crystal & symmetry & case & method & remark & result \\
\hline
Ag$_{3}$CuO$_{2}$ & R-3m & sulfur atom occupying an oxygen lattice site, 1 out of 8 & DFT (r2SCAN) & doubtful: two programs disagree under PBEsol & lattice parameter c 7.226 angstrom \\
Sr$_{2}$AgGa$_{4}$Ge$_{3}$ & C222 & arsenic atom occupying a germanium lattice site (4-fold site), 1 out of 9 & DFT-PBEsol & - & ΔE$_{sub}$ -0.01 eV \\